DFT results

| formula | system | method | remark | ¹⁷O NMR quadrupolar coupling parameter C_Q [MHz] |
|---|---|---|---|---|
| amorphous InGaZnO4 of low density (5.53 g/cm³) | O atom (bonded to 1 Ga and 2 Zn at 1.86 to 1.98 Å), defect-free, quenched sample 5 | HSE06 on r²SCAN geometries | such values missed their lab check; a learned potential made the glass | 5.12 |